Computed values

When Si/Rh(110) (single adatom) is calculated with transition-state theory on r²SCAN+rVV10 with PBEsol's prefactor (remark: this method missed its lab check on barriers; the slab's magnetism may be an artefact; the prefactor is assumed, and may be tenfold off), the rate per path of the adatom exchange mechanism with a surface-layer atom at 25 °C is 51000 s⁻¹, the rate per path of the adatom exchange mechanism with a surface-layer atom at 100 °C is 1.9e+06 s⁻¹, the rate per path of the adatom exchange mechanism with a surface-layer atom at 250 °C is 1.1e+08 s⁻¹ and the rate per path of the adatom exchange mechanism with a surface-layer atom at 400 °C is 1.1e+09 s⁻¹.
When one Ni atom adsorbed on the Cu(100) slab with an applied equibiaxial tensile strain of 3% is calculated with transition-state theory on RPBE with r²SCAN+rVV10's prefactor (remark: not checked against measurements; the prefactor is assumed, and may be tenfold off), the rate per path of the adatom exchange mechanism with a surface-layer atom at 25 °C is 1.4e+06 s⁻¹, the rate per path of the adatom exchange mechanism with a surface-layer atom at 100 °C is 2.8e+07 s⁻¹, the rate per path of the adatom exchange mechanism with a surface-layer atom at 250 °C is 8.6e+08 s⁻¹ and the rate per path of the adatom exchange mechanism with a surface-layer atom at 400 °C is 5.8e+09 s⁻¹.
When a single Hf adatom on Pt(100) is calculated with transition-state theory on PBEsol with r²SCAN+rVV10's prefactor (remark: the same calculation in r2SCAN+rVV10 missed its lab check on barriers; the prefactor is assumed, and may be tenfold off), the rate per path of the adatom exchange mechanism with a surface-layer atom at 25 °C is 3.8 s⁻¹, the rate per path of the adatom exchange mechanism with a surface-layer atom at 100 °C is 900 s⁻¹, the rate per path of the adatom exchange mechanism with a surface-layer atom at 250 °C is 450000 s⁻¹ and the rate per path of the adatom exchange mechanism with a surface-layer atom at 400 °C is 1.4e+07 s⁻¹.